Q: What does HSE06 hybrid DFT give for monoclinic Ti4CoIr3Ge4 (No. 6)?
A: The average volume per atom is 14.7 Å³/atom.